Calculated properties

With transition-state theory on optB88-vdW//r2SCAN+rVV10 (no better than guessing on published processes), we obtain for the initial uptake of Mo(CO)6 with no inhibitor on Si0.5Ge0.5(100)-(2×1), with one H on each dimer atom versus amorphous SiO2 with 4.1 OH per nm² (precursor gas at 10 Pa) (remark: r2SCAN+rVV10 missed its lab check on sticking probabilities; first steps on ideal surfaces, not a film's selectivity; one patch of a glass that a learned potential made; the slab has a lower form; this approach missed its lab check on selectivity) a log10 of the uptake rate on H-terminated SiGe over that on SiO2 (150 °C) of -6.2, a log10 of the uptake rate on H-terminated SiGe over that on SiO2 (250 °C) of -4.7 and a log10 of the uptake rate on H-terminated SiGe over that on SiO2 (350 °C) of -3.8.